transition-state theory on ωB97M-V//r2SCAN+rVV10 gives the reaction [C2H3O2]* + Hf(NO3)4 → NO3* + [C2H3O2]Hf(NO3)3 at a full inhibitor layer of acetic acid (bound by AcOH + NH2* → C2H3O2* + NH3; 4.3 per nm²), less one molecule per cell, on a-Si<sub>3</sub>N<sub>4</sub> surface bearing 4.3 NH<sub>2</sub> groups and 4.3 NH groups per nm² (1.16 nm² surface unit cell, gas-phase pressure of 10 Pa) (remark: not checked against measurements; from a constrained structure, not a true saddle; its edge-sharing tetrahedra may be unusually reactive; one patch of a glass that a learned potential made; the slab has a lower form; with estimated vibrations) a log10 of the surface reaction rate constant relative to the adsorbed state, k in s⁻¹, T = 250 °C of -9.6.
transition-state theory on rev-vdW-DF2//r2SCAN+rVV10 gives the reaction O-H* + HfCp(NMe2)3 → O-Hf(C5H5)(NMe2)2* + HNMe2 (HfCp(NMe2)3 = (cyclopentadienyl)tris(dimethylamido)hafnium) at a full inhibitor layer of HCOOH (bound by HCOOH + OH* → CHO2* + H2O; 6.7 per nm²), less one molecule per cell, on a-HfO<sub>2</sub> with a surface OH coverage of 6.7 per nm² (1.19 nm² surface unit cell, gas-phase pressure of 10 Pa) (remark: not checked against measurements; a lower path may exist; a surface atom is drawn up, over an unknown barrier; from a constrained structure, not a true saddle; one patch of a glass that a learned potential made; other bonds change too; the top may be a constrained point on the way into the layer; with estimated vibrations) a log10 of the surface reaction rate constant relative to the adsorbed state, k in s⁻¹, T = 250 °C of -11.8.
transition-state theory on HSE06-D3(BJ)//r2SCAN+rVV10 gives the reaction O-H* + AlMe2(OiPr) → O-AlMe2* + iPrOH (AlMe2(OiPr) = isopropoxodimethylaluminium) at a full inhibitor layer of acetic acid (bound by AcOH + OH* → C2H3O2* + H2O; 5.4 per nm²), less one molecule per cell, on a-Al<sub>2</sub>O<sub>3</sub> with a surface OH coverage of 7.2 per nm² (1.11 nm² surface unit cell, gas-phase pressure of 10 Pa) (remark: not checked against measurements; one patch of a glass that a learned potential made; the reference layer relaxed to a lower form; the slab has a lower form; with estimated vibrations) a log10 of the surface reaction rate constant relative to the adsorbed state, k in s⁻¹, T = 250 °C of -3.2.
transition-state theory on HSE06-D3(BJ)//r2SCAN+rVV10 gives the reaction O-H* + Hf(NEtMe)4 → O-Hf(NEtMe)3* + HNEtMe (Hf(NEtMe)4 = tetrakis(ethylmethylamido)hafnium) at a full inhibitor layer of butylphosphonic acid (bound by BuPO3H2 + OH* → PC4H10O3* + H2O; 3.4 per nm²), less one molecule per cell, on a-SiO<sub>2</sub> with a surface OH coverage of 4.1 per nm² (1.45 nm² surface unit cell, gas-phase pressure of 10 Pa) (remark: not checked against measurements; an unconfirmed saddle; one patch of a glass that a learned potential made; the slab has a lower form; with estimated vibrations) a log10 of the surface reaction rate constant relative to the adsorbed state, k in s⁻¹, T = 250 °C of 4.5.
transition-state theory on rev-vdW-DF2//r2SCAN+rVV10 predicts that the reaction O-H* + Ru(EtCp)(NC4H4) → O-Ru(NC4H4)* + EtCpH (Ru(EtCp)(NC4H4) = (ethylcyclopentadienyl)(pyrrolyl)ruthenium) on a-TiO<sub>2</sub> with a surface OH coverage of 4.1 per nm² (1.46 nm² surface unit cell, gas-phase pressure of 10 Pa) (remark: this method missed its lab check on sticking probabilities; one patch of a glass that a learned potential made; the saddle may be that of another motion; with estimated vibrations) has a log10 of the surface reaction rate constant relative to the adsorbed state, k in s⁻¹, T = 250 °C of -5.1.
transition-state theory on optB88-vdW//r2SCAN+rVV10 gives the reaction O-H* + MoCl5 → O-MoCl4* + HCl at a full inhibitor layer of butylphosphonic acid (bound by BuPO3H2 + OH* → PC4H10O3* + H2O; 1.4 per nm²) on a-WO<sub>3</sub> surface (4.1 OH nm⁻²) representing the native oxide of tungsten (1.46 nm² surface unit cell, gas-phase pressure of 10 Pa) (remark: not checked against measurements; from a constrained structure, not a true saddle; one patch of a glass that a learned potential made; the products lie above the transition state; with estimated vibrations) a log10 of the surface reaction rate constant relative to the adsorbed state, k in s⁻¹, T = 400 °C of 6.4.
transition-state theory on optB88-vdW//r2SCAN+rVV10 predicts that the reaction Ru(CO)3(tmm·H)* + H2 → Ru(CO)2(tmm·H)(H2)* + CO on surface product of Ru(tmm)(CO)<sub>3</sub> + O-H* → O-Ru(CO)<sub>3</sub>(tmm·H)* on a-Ta<sub>2</sub>O<sub>5</sub> with 4.7 OH sites per square nanometer (1.27 nm² surface unit cell, gas-phase pressure of 10 Pa) (remark: not checked against measurements; a lower path may exist; one patch of a glass that a learned potential made; the slab has a lower form; with estimated vibrations) has a log10 of the surface reaction rate constant relative to the adsorbed state, k in s⁻¹, T = 250 °C of -1.1.
transition-state theory on optB88-vdW//r2SCAN+rVV10 predicts that the reaction Ru(tmm)(CO)3 → Ru(tmm)(CO)2* + CO* (Ru(tmm)(CO)3 = tricarbonyl(trimethylenemethane)ruthenium) at a full inhibitor layer of butylamine (bound by BuNH2 → C4H10N* + ½ H2; 5.6 per nm²) on TiN(100) (clean surface) (1.78 nm² surface unit cell, gas-phase pressure of 10 Pa) (remark: not checked against measurements; from a constrained structure, not a true saddle; its electronic state is in doubt; with estimated vibrations) has a log10 of the surface reaction rate constant relative to the adsorbed state, k in s⁻¹, T = 250 °C of -27.3.
transition-state theory on rev-vdW-DF2//r2SCAN+rVV10 gives the reaction Mo(CO)6 → Mo(CO)5* + CO* at a full inhibitor layer of HCOOH (bound by HCOOH → CHO2* + ½ H2; 7.2 per nm²), less one molecule per cell, on bare Mo(110) surface (1.54 nm² surface unit cell, gas-phase pressure of 10 Pa) (remark: not checked against measurements; from a constrained structure, not a true saddle; the inhibitors move aside, over an unknown barrier; the top may be a constrained point on the way into the layer; with estimated vibrations) a log10 of the surface reaction rate constant relative to the adsorbed state, k in s⁻¹, T = 250 °C of -6.0.
transition-state theory on rev-vdW-DF2//r2SCAN+rVV10 predicts that the reaction [C4H9S]* + RuCpEt(CO)2 → [C4H9S]Ru(C5H5)Et(CO)* + CO (RuCpEt(CO)2 = dicarbonyl(cyclopentadienyl)(ethyl)ruthenium) at a full inhibitor layer of butanethiol (bound by BuSH → C4H9S* + ½ H2; 5.7 per nm²), less one molecule per cell, on bare Ru(0001) (1.57 nm² cell, gas at 10 Pa) (remark: not checked against measurements; from a constrained structure, not a true saddle; with estimated vibrations) has a log10 of the surface reaction rate constant relative to the adsorbed state, k in s⁻¹, T = 250 °C of -15.9.
transition-state theory on HSE06-D3(BJ)//r2SCAN+rVV10 predicts that the reaction O-H* + Ru(tmm)(CO)3 → O-Ru(CO)3(tmm·H)* (Ru(tmm)(CO)3 = tricarbonyl(trimethylenemethane)ruthenium) at a full inhibitor layer of aniline (bound by aniline + OH* → C6H6N* + H2O; 4.2 per nm²), less one molecule per cell, on Cu<sub>2</sub>O(100) with 5.6 bridging OH/nm² (model of native copper oxide) (1.43 nm² surface unit cell, gas-phase pressure of 10 Pa) (remark: not checked against measurements; from a constrained structure, not a true saddle; with estimated vibrations) has a log10 of the surface reaction rate constant relative to the adsorbed state, k in s⁻¹, T = 250 °C of -6.7.
transition-state theory on rev-vdW-DF2//r2SCAN+rVV10 gives the reaction [C2H5S]* + Hf(NMe2)4 → NMe2* + [C2H5S]Hf(NMe2)3 (Hf(NMe2)4 = tetrakis(dimethylamido)hafnium) at a full inhibitor layer of ethanethiol (bound by EtSH → C2H5S* + ½ H2; 6.1 per nm²), less one molecule per cell, on bare W(110) surface (1.48 nm² surface unit cell, gas-phase pressure of 10 Pa) (remark: not checked against measurements; from a constrained structure, not a true saddle; with estimated vibrations) a log10 of the surface reaction rate constant relative to the adsorbed state, k in s⁻¹, T = 250 °C of -9.5.